Ta2N (space group P-31m), Y migration by the vacancy mechanism, on Ta's site, paired with a vacancy of Ta
functional: DFT-r2SCAN
Bader charge of Y (in the lowest state): 1.48 e
magnetic moment of Y (in the lowest state): 0 μB
relaxation volume (in the lowest state): 2.7 Å³
shortest Y-N distance (in the lowest state): 2.27 Å